## substitutional P on Si site 3 (4 Si neighbours) in plane 5 of the a-Ti₀.₅₀(Si,Ge)0.50/Si₀.₅Ge₀.₅ interface (wide sample 4)
a tunnelling model on HSE06+SOC results
log10(ρc [Ω·cm²]): -9.21